## low-cristobalite SiO₂(101) (single-silanol coverage: 4.9 nm⁻²), band of the bend of OH bonded to Ge (one mode per cell) at the reacting site before the step Ge-O-H* + HfCl4 → Ge-O-HfCl3* + HCl (earlier: GeCl4 binds at O-H and loses Cl as HCl, then H2O replaces the grafted group's Cl with OH, releasing HCl (three times)), 1.6 nm² cell
PBEsol results
remark: not checked against measurements
out-of-plane IR intensity per cell: 4.1 km/mol